Calculated properties

formula; symmetry; theory; remark; result
GaAl5PAs5; Pm; PBE+D3; doubtful: it includes the strain energy of another functional's geometry; formation energy -0.48 eV/atom
Cd6SeTe5; Cm; HSE06@PBE; -; theoretical band-gap energy 1.32 eV